Simulation summary

According to PET-OMAD-S (machine-learned potential), F₂NbO₈TaZr₂ [P2] (+2.25% biaxial strain parallel to (001), zero out-of-plane strain) (remark: without LO-TO splitting) has a top optical phonon of 851 cm-1.
According to hybrid DFT (HSE06), CdMg₃ [Fm3̄m] (same cell size and shape as Mg₃Nd) (remark: without LO-TO splitting) has a top optical phonon of 158 cm-1.
According to PET-OMat-S (machine-learned potential), TiZnZr [I4mm] (same cell size and shape as ZrTiAg) (remark: without LO-TO splitting) has a top optical phonon of 207 cm-1.
At the EAM (force field) level, tetrataenite (FeNi) (+3% uniaxial deformation along [100]) (remark: without LO-TO splitting) shows a top optical phonon of 523 cm-1.